RPBE//rev-vdW-DF2 gives CH₃Br_ads → CH₃_ads + Br_ads on aluminum-terminated Al₃Ti(110) an activation barrier relative to the adsorbed reactant of 0.76 eV and an ETS relative to the gas-phase reactant of 0.78 eV.
rev-vdW-DF2 predicts that *Al(CH₃)Cl₂ → *Al(CH₃)Cl + *Cl over Mo(321) (remark: this method missed its lab check; the saddle is mainly another motion than the bond's breaking; further bonds break past the saddle) has an activation barrier relative to the adsorbed reactant of 0.01 eV and an ETS relative to the gas-phase reactant of -3.11 eV.
rev-vdW-DF2 gives the reaction Si(CH3)(OC(CH3)(CHC(CH3)(O)))* → acac* + SiCH3* on Ru(0001) (acac: acetylacetonate) (remark: this method missed its lab check) an activation barrier relative to the adsorbed reactant of 0.53 eV.
optB88-vdW//rev-vdW-DF2 predicts that the fragmentation of adsorbed CHCN into CH and CN adspecies on Si-terminated CoSi₂(111) (remark: the same calculation in rev-vdW-DF2 missed its lab check) has an activation barrier relative to the adsorbed reactant of 1.35 eV.
r2SCAN+rVV10//rev-vdW-DF2 predicts that the reaction SiICH3* → SiCH3* + I* on Si-terminated hexagonal MoSi2(10-11) (remark: the same calculation in rev-vdW-DF2 missed its lab check) has an activation barrier relative to the adsorbed reactant of 0.29 eV.
r2SCAN+rVV10//rev-vdW-DF2 predicts that the reaction CH3CH2C* → CH3CHC* + H* on Rh(111) (remark: the same calculation in rev-vdW-DF2 missed its lab check; the slab's lower magnetic state isn't used) has an activation barrier relative to the adsorbed reactant of 0.71 eV.
r2SCAN+rVV10//rev-vdW-DF2 gives the reaction chd* → cyclo[CH2CHCHCHCHCH]* + H* on N/Ti-terminated TiN(100) (chd: 1,3-cyclohexadiene) (remark: the same calculation in rev-vdW-DF2 missed its lab check) an activation barrier relative to the adsorbed reactant of 1.03 eV and an ETS relative to the gas-phase reactant of 0.05 eV.
r2SCAN+rVV10//rev-vdW-DF2 gives CH₃C(CH₂)(CH₃)N* → CH₃C(CH₂)CH₃* + N* on ε-TaN(101̄1) (N-terminated) (remark: the same calculation in rev-vdW-DF2 missed its lab check) an activation barrier relative to the adsorbed reactant of 0.76 eV.
optB88-vdW//rev-vdW-DF2 gives the surface reaction Rh(CH₂CHCH₂)₃* → Rh(CH₂CHCH₂)₂(CH₂CCH₂)* + H* on the Si-terminated MnP-type RhSi(011) surface (axes b < a < c) (remark: the same calculation in rev-vdW-DF2 missed its lab check) an activation barrier relative to the adsorbed reactant of 0.93 eV and an ETS relative to the gas-phase reactant of -0.49 eV.
r2SCAN+rVV10//rev-vdW-DF2 gives Al(C₂H₅)₃Br(ads) → Al(C₂H₅)₂Br(ads) + C₂H₅(ads) on mixed-terminated (Al/Sc) Al₃Sc(111) (remark: the same calculation in rev-vdW-DF2 missed its lab check; DFT didn't follow the whole path) an activation barrier relative to the adsorbed reactant of 0.27 eV.
optB88-vdW//rev-vdW-DF2 predicts that *CH₂NC(CH₃)NC → *CHNC(CH₃)NC + *H over Ir(111) (remark: the same calculation in rev-vdW-DF2 missed its lab check) has an activation barrier relative to the adsorbed reactant of 0.58 eV.
RPBE//rev-vdW-DF2 predicts that *CHCHCHCHCHO → *CCHCHCHCHO + *H over Ni(111) has an activation barrier relative to the adsorbed reactant of 0.63 eV.
r2SCAN+rVV10//rev-vdW-DF2 predicts that the reaction WO(N(CH3)2)* → WO* + N(CH3)2* on W(110) (remark: the same calculation in rev-vdW-DF2 missed its lab check) has an activation barrier relative to the adsorbed reactant of 1.25 eV.
RPBE//rev-vdW-DF2 predicts that *CHOH → *HCO + *H on the Al/Ir-terminated IrAl(110) facet has an activation barrier relative to the adsorbed reactant of 0.42 eV.
rev-vdW-DF2 predicts that SiCl₃_ads → SiCl₂_ads + Cl_ads on silicon-terminated NbSi₂(101̄2) (remark: this method missed its lab check) has an activation barrier relative to the adsorbed reactant of 0.12 eV.
r2SCAN+rVV10//rev-vdW-DF2 predicts that the reaction Mo((CH3)3CN)2(HN(CH3)2)N* → Mo((CH3)3CN)2N* + HN(CH3)2* on Mo/N-terminated β-Mo2N(001) (remark: the same calculation in rev-vdW-DF2 missed its lab check; the program warned about an electronic state) has an activation barrier relative to the adsorbed reactant of 0.23 eV.
rev-vdW-DF2 predicts that *CH₃NC(CH₃)NCHO → *CH₃NC(CH₃)NCO + *H over Cu(111) (remark: this method missed its lab check) has an activation barrier relative to the adsorbed reactant of 1.25 eV.
r2SCAN+rVV10//rev-vdW-DF2 predicts that the reaction TaH(Cp)* → Ta(Cp)* + H* on Si-terminated TaSi2(10-12) (remark: the same calculation in rev-vdW-DF2 missed its lab check) has an activation barrier relative to the adsorbed reactant of 0.64 eV.
r2SCAN+rVV10//rev-vdW-DF2 gives SiF₂N(CH₃)₂_ads → SiFN(CH₃)₂_ads + F_ads on silicon-terminated Mo₃Si(110) (remark: the same calculation in rev-vdW-DF2 missed its lab check) an activation barrier relative to the adsorbed reactant of 0.84 eV.
rev-vdW-DF2 gives *CH₃C(C)N → *CH₃CC + *N on the Al/Ni-terminated NiAl(110) facet (remark: this method missed its lab check) an activation barrier relative to the adsorbed reactant of 1.23 eV.
rev-vdW-DF2 predicts that the SiCl₃CH₂CHCH₂* → SiCl₂CH₂CHCH₂* + Cl* step on the Si-terminated IrSi(011) slab (axes b < a < c) (remark: this method missed its lab check) has an activation barrier relative to the adsorbed reactant of 0.81 eV and an ETS relative to the gas-phase reactant of -0.50 eV.
r2SCAN+rVV10//rev-vdW-DF2 predicts that the elementary step TiF₄* → TiF₃* + F* on the Al-terminated (110) surface of γ-TiAl (remark: the same calculation in rev-vdW-DF2 missed its lab check; the slab's lower magnetic state isn't used) has an activation barrier relative to the adsorbed reactant of 1.24 eV and an ETS relative to the gas-phase reactant of -1.65 eV.
r2SCAN+rVV10//rev-vdW-DF2 predicts that SiHN(CH₃)₂* → N(CH₃)₂* + SiH* on Si-terminated C54-TiSi₂(111) (remark: the same calculation in rev-vdW-DF2 missed its lab check) has an activation barrier relative to the adsorbed reactant of 0.72 eV.
r2SCAN+rVV10//rev-vdW-DF2 predicts that the cleavage of cyclo[CH(SiCl)CHCHCHCH]* to give C5H5* and SiCl* over Si-terminated PtSi(011) (unit cell with b < a < c) (remark: the same calculation in rev-vdW-DF2 missed its lab check) has an activation barrier relative to the adsorbed reactant of 0.87 eV.